Computed values

gas-phase reaction V(NMe2)4 + H2O → V(NMe2)3(OH) + HNMe2
functional: PBE0-D3(BJ)
absolute wavenumber of the transition state's imaginary normal mode: 647 cm^-1
d(O-H) of the breaking bond in the transition state: 1.147 angstrom
d(V-N) of the breaking bond in the transition state: 2.070 angstrom
r‡(N···H), forming: 1.346 angstrom
r‡(V···O), forming: 2.253 angstrom

gas-phase reaction TaCl4(NEtMe) → TaCl4(NHMe) + C2H4
functional: PBE0-D3(BJ)
absolute wavenumber of the transition state's imaginary normal mode: 844 cm^-1
d(C-H) of the breaking bond in the transition state: 1.235 angstrom
d(N-C) of the breaking bond in the transition state: 2.478 angstrom
r‡(N···H), forming: 1.850 angstrom

gas-phase reaction TeHPh → Te + C6H6
functional: PBE0-D3(BJ)
absolute wavenumber of the transition state's imaginary normal mode: 822 cm^-1
d(Te-H) of the breaking bond in the transition state: 1.775 angstrom
d(Te-C) of the breaking bond in the transition state: 2.230 angstrom
r‡(C···H), forming: 1.381 angstrom

gas-phase reaction Al(C2H5)2(hfac) → AlH(C2H5)(hfac) + C2H4, hfac: hexafluoroacetylacetonate
functional: PBE0-D3(BJ)
imaginary-mode wavenumber at the first-order saddle point, sign dropped: 630 cm^-1
C–H distance in the transition state, breaking bond: 1.617 angstrom
Al–C distance in the transition state, breaking bond: 2.206 angstrom
d(Al–H) at the transition state for the incipient bond: 1.682 angstrom

gas-phase reaction SiH2Me2 + H2O → SiHMe2(OH) + H2
functional: PBE0-D3(BJ)
absolute wavenumber of the transition state's imaginary normal mode: 1062 cm^-1
d(O-H) of the breaking bond in the transition state: 1.105 angstrom
d(Si-H) of the breaking bond in the transition state: 1.774 angstrom
forming H-H bond length in the transition state: 1.163 angstrom
r‡(Si···O), forming: 1.907 angstrom

gas-phase reaction ZnH(OSiMe3) → Zn + SiMe3(OH)
functional: PBE0-D3(BJ)
absolute wavenumber of the transition state's imaginary normal mode: 1183 cm^-1
d(Zn-H) of the breaking bond in the transition state: 1.600 angstrom
d(Zn-O) of the breaking bond in the transition state: 1.933 angstrom
r‡(O···H), forming: 1.647 angstrom

gas-phase reaction AlH2(iPr-amd) → AlH2(CH3) + CH3CH(CH3)NCNCH(CH3)CH3, iPr-amd: N,N'-diisopropylacetamidinate
functional: PBE0-D3(BJ)
remark: a bond opens before this saddle, over an unknown barrier
imaginary-mode wavenumber at the first-order saddle point, sign dropped: 430 cm^-1
TS bond distance of the cleaving C–C bond: 2.124 angstrom
Al–N distance in the transition state, breaking bond: 3.606 angstrom
d(Al–C) at the transition state for the incipient bond: 2.101 angstrom

gas-phase reaction P(NMe2)3 + H2O → P(NMe2)2(OH) + HNMe2
functional: PBE0-D3(BJ)
absolute wavenumber of the transition state's imaginary normal mode: 213 cm^-1
d(O-H) of the breaking bond in the transition state: 1.557 angstrom
d(P-N) of the breaking bond in the transition state: 1.933 angstrom
r‡(N···H), forming: 1.067 angstrom
r‡(P···O), forming: 2.170 angstrom

the gas-phase reaction Cu(dmap)2 + HF → CuF(dmap) + Hdmap, dmap: 1-dimethylamino-2-propoxo
functional: PBE0-D3(BJ)
absolute wavenumber of the transition state's imaginary normal mode: 132 cm^-1
d(F-H) of the breaking bond in the transition state: 1.350 angstrom
d(Cu-O) of the breaking bond in the transition state: 2.135 angstrom
r‡(O···H), forming: 1.060 angstrom
r‡(Cu···F), forming: 2.200 angstrom

gas-phase reaction Nb(OtBu)5 + H2O → Nb(OH)(OtBu)4 + tBuOH
functional: PBE0-D3(BJ)
absolute wavenumber of the transition state's imaginary normal mode: 885 cm^-1
d(O-H) of the breaking bond in the transition state: 1.229 angstrom
d(Nb-O) of the breaking bond in the transition state: 2.171 angstrom
r‡(O···H), forming: 1.188 angstrom
r‡(Nb···O), forming: 2.221 angstrom

gas-phase reaction SeH(NMe2) → Se + HNMe2
functional: PBE0-D3(BJ)
absolute wavenumber of the transition state's imaginary normal mode: 1482 cm^-1
d(Se-H) of the breaking bond in the transition state: 1.569 angstrom
d(Se-N) of the breaking bond in the transition state: 1.986 angstrom
r‡(N···H), forming: 1.433 angstrom

gas-phase reaction AlMe2(NEtMe) → AlMe2(NHMe) + C2H4
functional: ωB97M-V
absolute wavenumber of the transition state's imaginary normal mode: 881 cm^-1
d(C-H) of the breaking bond in the transition state: 1.740 angstrom
d(N-C) of the breaking bond in the transition state: 1.562 angstrom
r‡(N···H), forming: 1.136 angstrom

the gas-phase reaction Ti(NMe2)4 + HF → TiF(NMe2)3 + HNMe2
functional: PBE0-D3(BJ)
absolute wavenumber of the transition state's imaginary normal mode: 261 cm^-1
d(F-H) of the breaking bond in the transition state: 1.121 angstrom
d(Ti-N) of the breaking bond in the transition state: 2.076 angstrom
r‡(N···H), forming: 1.291 angstrom
r‡(Ti···F), forming: 2.772 angstrom

gas-phase reaction MgH2 + H2O → MgH(OH) + H2
functional: PBE0-D3(BJ)
absolute wavenumber of the transition state's imaginary normal mode: 1075 cm^-1
d(O-H) of the breaking bond in the transition state: 1.199 angstrom
d(Mg-H) of the breaking bond in the transition state: 1.905 angstrom
forming H-H bond length in the transition state: 1.074 angstrom
r‡(Mg···O), forming: 1.940 angstrom

gas-phase reaction SeF2 + NH3 → SeF(NH2) + HF
functional: PBE0-D3(BJ)
absolute wavenumber of the transition state's imaginary normal mode: 761 cm^-1
d(N-H) of the breaking bond in the transition state: 1.263 angstrom
d(Se-F) of the breaking bond in the transition state: 2.256 angstrom
r‡(F···H), forming: 1.124 angstrom
r‡(Se···N), forming: 2.000 angstrom

gas-phase reaction Ga(NEtMe)3 → GaH(NEtMe)2 + MeN=CHMe
functional: PBE0-D3(BJ)
absolute wavenumber of the transition state's imaginary normal mode: 665 cm^-1
d(C-H) of the breaking bond in the transition state: 1.665 angstrom
d(Ga-N) of the breaking bond in the transition state: 2.045 angstrom
r‡(Ga···H), forming: 1.712 angstrom

gas-phase reaction SiMe3(NMe2) + NH3 → SiMe3(NH2) + HNMe2
functional: PBE0-D3(BJ)
absolute wavenumber of the transition state's imaginary normal mode: 996 cm^-1
d(N-H) of the breaking bond in the transition state: 1.380 angstrom
d(Si-N) of the breaking bond in the transition state: 1.931 angstrom
r‡(N···H), forming: 1.193 angstrom
r‡(Si···N), forming: 2.108 angstrom

gas-phase reaction Sn(NEt2)4 + H2O → Sn(NEt2)3(OH) + HNEt2
functional: PBE0-D3(BJ)
absolute wavenumber of the transition state's imaginary normal mode: 966 cm^-1
d(O-H) of the breaking bond in the transition state: 1.198 angstrom
d(Sn-N) of the breaking bond in the transition state: 2.179 angstrom
r‡(N···H), forming: 1.289 angstrom
r‡(Sn···O), forming: 2.377 angstrom

the gas-phase reaction Ti(NEtMe)4 + H2 → TiH(NEtMe)3 + HNEtMe
functional: PBE0-D3(BJ)
absolute wavenumber of the transition state's imaginary normal mode: 1147 cm^-1
TS H-H distance (bond cleaved): 1.050 angstrom
d(Ti-N) of the breaking bond in the transition state: 2.106 angstrom
r‡(N···H), forming: 1.286 angstrom
r‡(Ti···H), forming: 2.062 angstrom

gas-phase reaction Li(OMe) → LiH + HCHO
functional: PBE0-D3(BJ)
absolute wavenumber of the transition state's imaginary normal mode: 275 cm^-1
d(C-H) of the breaking bond in the transition state: 2.869 angstrom
d(Li-O) of the breaking bond in the transition state: 1.901 angstrom
r‡(Li···H), forming: 1.642 angstrom

the gas-phase reaction SiH3(NiPr2) → SiH2 + HNiPr2
functional: PBE0-D3(BJ)
absolute wavenumber of the transition state's imaginary normal mode: 1538 cm^-1
d(Si-H) of the breaking bond in the transition state: 1.600 angstrom
d(Si-N) of the breaking bond in the transition state: 1.878 angstrom
r‡(N···H), forming: 1.403 angstrom

gas-phase reaction ZnH(NEtMe) → Zn + HNEtMe
functional: PBE0-D3(BJ)
absolute wavenumber of the transition state's imaginary normal mode: 1085 cm^-1
d(Zn-H) of the breaking bond in the transition state: 1.629 angstrom
d(Zn-N) of the breaking bond in the transition state: 2.033 angstrom
r‡(N···H), forming: 1.810 angstrom

gas-phase reaction AgEt → AgH + C2H4
functional: PBE0-D3(BJ)
absolute wavenumber of the transition state's imaginary normal mode: 1341 cm^-1
d(C-H) of the breaking bond in the transition state: 1.654 angstrom
d(Ag-C) of the breaking bond in the transition state: 2.241 angstrom
r‡(Ag···H), forming: 1.830 angstrom

gas-phase reaction InH2(tBu) → InH + isobutane
functional: ωB97M-V
remark: spin-contaminated
absolute wavenumber of the transition state's imaginary normal mode: 485 cm^-1
d(In-H) of the breaking bond in the transition state: 1.757 angstrom
d(In-C) of the breaking bond in the transition state: 3.133 angstrom
r‡(C···H), forming: 2.313 angstrom